Calculated properties

WN (tungsten nitride) (space group Pm3̄m), Fe atom occupying a W lattice site by RPBE on r2SCAN geometries (remark: not checked against measurements) => solution energy of Fe relative to bulk Fe and bulk W 1.62 eV
AuAl₂ intermetallic (space group Fm3̄m), Ru atom occupying an Al lattice site by RPBE on r2SCAN geometries (remark: not checked against measurements) => solution energy of Ru relative to bulk Ru and bulk Al 2.00 eV
Ta₂AlC (tantalum aluminum carbide) (space group P6₃/mmc), Mo atom occupying a Ta lattice site by PBEsol on r2SCAN geometries (remark: not checked against measurements) => solution energy of Mo relative to bulk Mo and bulk Ta 0.76 eV
an extra Ge atom in amorphous sp²-bonded BN, charge +2, Fermi level at mid-gap, mean over cells' lowest sites by HSE06 on r2SCAN geometries (remark: not checked against measurements; the glass is a bond-switching model; the glass settled further in some cells) => E_sol vs. isolated Ge atom -3.10 eV
TaN (tantalum nitride) (space group P6̄2m), Ni at an interstitial site by RPBE on r2SCAN geometries (remark: not checked against measurements; may not be converged with the cell's size) => dissolution energy of Ni, referenced to bulk Ni 5.56 eV
Ti₂AlN (titanium aluminum nitride) (space group P6₃/mmc), Sc atom occupying a Ti lattice site by r²SCAN (remark: not checked against measurements) => solution energy of Sc relative to bulk Sc and bulk Ti 0.30 eV
NbC (space group Fm-3m), interstitial Be by r²SCAN (remark: not checked against measurements) => dissolution energy of Be, referenced to bulk Be 2.87 eV
Ni3Si (space group Pm-3m), Ag on Si's site, rich limits set by the pure elements or spontaneous vacancies, ignoring other compounds by RPBE on r2SCAN geometries (remark: not checked against measurements) => Ag impurity formation energy in the Ni-rich limit, referenced to bulk Ag 1.47 eV, Ag impurity formation energy in the Si-rich limit, referenced to bulk Ag 3.17 eV
Ni₂Si (nickel silicide) (space group Pnma), Ge atom occupying a Si lattice site, rich limits set by the pure elements or spontaneous vacancies, ignoring other compounds by RPBE on r2SCAN geometries (remark: not checked against measurements) => Ge impurity formation energy in the Ni-rich limit, referenced to bulk Ge -0.76 eV, Ge impurity formation energy in the Si-rich limit, referenced to bulk Ge 0.78 eV
non-crystalline TiO₂, one N2 molecule, at one cell's lowest site, centred 2.51 Å from the nearest atom of the undisturbed glass, closest contact N to O 2.66 Å by rev-vdW-DF2 on r2SCAN+rVV10 geometries (remark: not checked against measurements; a learned potential made the glass) => gas insertion energy E_ins (w.r.t. the free gas, negative for binding) 0.47 eV
ZrC (zirconium carbide) (space group Fm3̄m), Pt atom occupying a Zr lattice site, rich limits set by the pure elements or spontaneous vacancies, ignoring other compounds by r²SCAN (remark: not checked against measurements) => Pt impurity formation energy in the Zr-rich limit, referenced to bulk Pt 4.18 eV, Pt impurity formation energy in the C-rich limit, referenced to bulk Pt 3.03 eV
Ta₂C (tantalum carbide) (space group P3̄m1), Rh atom occupying a C lattice site by r²SCAN (remark: not checked against measurements) => dissolution energy of Rh with bulk Rh and diamond as reference states 6.47 eV
interstitial Zr in amorphous Ni₅₀Zr₅₀, relaxed from the largest voids, mean over sites by r²SCAN (remark: not checked against measurements; a learned potential made the glass) => dissolution energy relative to bulk Zr 0.28 eV, solution energy at the transition state of the lowest-barrier hop (bulk Zr reference) 1.46 eV
HfB2 (space group P6/mmm), V on Hf's site, rich limits set by the pure elements or spontaneous vacancies, ignoring other compounds by r²SCAN (remark: not checked against measurements; may not be converged with the cell's size) => V impurity formation energy in the Hf-rich limit, referenced to bulk V 1.69 eV, V impurity formation energy in the B-rich limit, referenced to bulk V -1.52 eV
Mo₃Si (molybdenum silicide) (space group Pm3̄n), Ca atom occupying a Mo lattice site by optB86b-vdW on r2SCAN geometries (remark: not checked against measurements) => solution energy of Ca relative to bulk Ca and bulk Mo 2.51 eV
interstitial Nb in amorphous Mo₂C, relaxed from the largest voids, mean over sites by RPBE on r2SCAN geometries (remark: not checked against measurements; a learned potential made the glass) => dissolution energy relative to bulk Nb 0.53 eV
non-crystalline CaMgSi₂O₆, one triplet O2 molecule, at one cell's lowest site, centred 2.75 Å from the nearest atom of the undisturbed glass, closest contact O to Mg 2.72 Å by r2SCAN+rVV10 (remark: not checked against measurements; a learned potential made the glass; the search can miss sites where the gas takes an electron or reacts) => gas insertion energy E_ins (w.r.t. the free gas, negative for binding) -0.34 eV, ZPE term in the dissolution energy 0.03 eV
single Ir interstitial in H-free a-SiOC containing 9% C, charge +3, Fermi level at mid-gap, mean over cells' lowest sites by PBEsol on r2SCAN geometries (remark: not checked against measurements; the glass is a bond-switching model) => dissolution energy relative to bulk Ir 8.29 eV, E_sol vs. isolated Ir atom -0.09 eV
Ta (space group Im3̄m), La at a substitutional site by r²SCAN (remark: not checked against measurements) => dissolution energy of La, referenced to bulk La 2.39 eV
W₂C (tungsten carbide) (space group P3̄1m), Ge atom occupying a W lattice site by RPBE on r2SCAN geometries (remark: not checked against measurements) => solution energy of Ge relative to bulk Ge and bulk W 2.89 eV
RhAl intermetallic (space group Pm3̄m), Sb atom occupying an Al lattice site by RPBE on r2SCAN geometries (remark: not checked against measurements) => solution energy of Sb relative to bulk Sb and bulk Al 3.16 eV
IrSi (iridium silicide) (space group Pnma), Cd atom occupying a Si lattice site by r²SCAN (remark: not checked against measurements) => solution energy of Cd relative to bulk Cd and bulk Si 2.81 eV
RuSi (ruthenium silicide) (space group Pm3̄m), Ni atom occupying a Ru lattice site by r²SCAN (remark: not checked against measurements) => solution energy of Ni relative to bulk Ni and bulk Ru 1.59 eV
Mo₃Al intermetallic (space group Pm3̄n), Os atom occupying an Al lattice site by RPBE on r2SCAN geometries (remark: not checked against measurements) => solution energy of Os relative to bulk Os and bulk Al 1.46 eV